DFT results

When an O vacancy with added H near the interface of amorphous Al$_2$O$_3$ on β-Ga$_2$O$_3$($\bar{2}$01) (1.4 Å from interface 1 on the amorphous Al$_2$O$_3$ side) is calculated with DFT-r2SCAN (remark: one site in one model; a lower structure may be missing; the passivant doesn't stay bonded at the defect; its depth differs with its charge; not checked against measurements), the binding energy (positive if bound) relative to interstitial H 5.3 Å into the amorphous Al2O3 (Fermi level at the VBM of β-Ga2O3) is -0.17 eV and the binding energy (positive if bound) relative to interstitial H 5.3 Å into the amorphous Al2O3 (Fermi level at mid-gap of β-Ga2O3) is -0.17 eV.